DFT results

Q: What does MACE-MPA-0 (machine-learned potential) give for tetragonal PdNaCsH2 (I4mm, No. 107) (biaxial ε∥ = +0.75%, (001) plane)?
A: The energy relative to the unstrained structure is 0.239 meV per atom and the average in-plane stress (tensile positive) is 0.220 GPa.